Computed values

We ran r2SCAN+SOC on P_Sb in Zr5Sb3As (P63/mcm, #193) (1 in 12) (remark: doubtful: it includes the strain energy of another functional's geometry) and found that its substitution energy is -0.36 eV.

We ran rVV10 on an ultrathin sheet of CdSn2O2Br2 (C2/m, #12) (3 layers) and found that its ionization potential is 5.87 eV.

We ran HISS on Nb5IrRh4(101) (P4/mmm, #123) (5.6 Å film) and found that its work function is 3.83 eV.

When V_Pt^0 (14-fold site) in Sc4Pt3Ag (R-3m, #166) (32-atom cell) is calculated with r2SCAN+SOC, the density of states within about 0.4 eV of the Fermi level is 0.603 states/eV per atom.

We ran DFT-PBEsol on the (0001) surface of Ta2W2Mo (R-3m) (13.7 Å film) and found that its work function is 3.84 eV.

We ran DFT-r2SCAN on CaScSe2 (P4/nmm) and found that its formation energy is -2.02 eV/atom.

When V substituting for Ti in Ti2Pt9In (P4/mmm) (1 in 4) is calculated with DFT-r2SCAN, the substitution energy is 1.81 eV.

When Al_Zn (site 1 of 2) in MgCdZn4O6 (P3, #143) (1 in 12) is calculated with DFT-r2SCAN, the substitution energy is -2.99 eV.

We ran DFT-HSE06 on MgGaAs(001) (C2, #5) (15.0 Å film) and found that its calculated band gap is 0.00 eV.

When TiRuRhIn(110) (F-43m, #216) (6.6 Å film) is calculated with N12, the work function is 4.02 eV.

We ran DFT-r2SCAN on Ti_Sr in strontium hafnate (Pnma, #62) (1 in 8) and found that its net spin moment of the cell is 2 μB and its largest spin moment on one atom is 1.499 μB.

When ThPtAl (P31m, #157) is calculated with DFT-r2SCAN, the lattice constant a is 7.303 Å and the lattice constant c is 4.166 Å.

When S_Te^0 in In2STe2 (Cm, #8) (35-atom cell, from the pure elements) is calculated with r2SCAN+D4 (remark: doubtful: it includes the strain energy of another functional's geometry), the formation energy is -0.42 eV.

When W_Mg in bridgmanite (magnesium metasilicate) (1 in 8) is calculated with DFT-PBEsol (remark: doubtful: the cell isn't fully relaxed), the substitution energy is 8.03 eV.

When Cd2Zn3S3Se2 (Imm2) is calculated with DFT-PBEsol, the formation energy is -0.68 eV/atom.

When Ni2Cu7 (P-31m, #162) is calculated with DFT-HSE06 (remark: doubtful: it includes the strain energy of another functional's geometry), the formation energy is 0.07 eV/atom.

When Ag6Cu (R-3, #148) is calculated with DFT-r2SCAN, the lattice constant a is 7.565 Å and the lattice constant c is 6.994 Å.

When lithium oxide(110) (P42/mnm, #136) (9.1 Å film) is calculated with r2SCAN+D4, the surface energy is 0.83 J/m2.

We ran DFT-r2SCAN on Y_Pt^0 (4-fold site) in Y2FePt3Ge4 (P-4m2, #115) (30-atom cell) and found that its density of states within about 0.4 eV of the Fermi level is 0.420 states/eV per atom, its spin polarisation near the Fermi level is -16.30 % and its largest spin moment on one atom is 2.882 μB.

We ran DFT-HSE06 on YLuSi2 (Pm, #6) and found that its density of states within about 0.4 eV of the Fermi level is 0.398 states/eV per atom, its shear modulus (Hill average) is 73.77 GPa, its Young's modulus (Hill average) is 176.7 GPa, its energy of mixing from YSi and LuSi in the Cmcm structure is 5.231 meV/atom, its Poisson's ratio (Hill average) is 0.198 and its longitudinal speed of sound in a polycrystal is 5.540 km/s.

When Sc_Ti in Ti4Co7Ge6 (Im-3m, #229) (1 in 8) is calculated with HSE12s, the density of states within about 0.4 eV of the Fermi level is 0.631 states/eV per atom.

We ran DFT-HSE06 on a neutral Al-on-Ga antisite (site 4 of 4) in Ga2Al2AsSb3 (Cm) (48-atom cell) and found that its calculated widest gap near the Fermi level is 0.239 eV and its calculated gap between filled and empty levels is 0.239 eV.

When the (110) surface of Y4Ag3Zn (P4/mmm) (10.1 Å film) is calculated with DFT-r2SCAN, the calculated band gap is 0.00 eV.

We ran vdW-DF-cx on Cd_Mg^0 (site 1 of 3) in Mg3Cd3S4Te2 (Pm, #6) (48-atom cell) and found that its calculated widest gap near the Fermi level is 0.922 eV and its calculated gap between filled and empty levels is 0.922 eV.

We ran DFT-r2SCAN on SrN6(010) (Fddd, #70) (5.7 Å film) and found that its surface energy is 0.36 J/m2.

We ran r2SCAN+rVV10 on lanthanum antimonide(110) (P4/mmm, #123) (17.5 Å film) (remark: doubtful) and found that its density of states within about 0.2 eV of the Fermi level is 0.380 states/eV per atom.

We ran PET-OMat-S (machine-learned potential) on Ti_Zr^0 in ZrTiSn (P31m, #157) (27-atom cell, from the pure elements) and found that its formation energy is 0.60 eV.

When Pb_In in La2InBi5 (Cmmm, #65) (1 in 4) is calculated with DFT-HSE06, the density of states within about 0.4 eV of the Fermi level is 0.475 states/eV per atom.

We ran DFT-HSE06 on Ag3SnSb (P21/m, #11) and found that its volume is 21.7 Å³/atom.

When SnPtS2Se2 (C2) is calculated with DFT (LDA) (remark: doubtful: it includes the strain energy of another functional's geometry), the formation energy is -0.18 eV/atom.

When HfTiMnRh (P4mm, #99) is calculated with PET-OMat-S (machine-learned potential) (remark: without LO-TO splitting), the highest zone-center phonon is 305 cm-1.

When Vac_O^0 in scheelite-type yttrium orthovanadate (I41/a, #88) (24-atom cell, from the pure elements) is calculated with DFT-r2SCAN, the formation energy is 5.30 eV.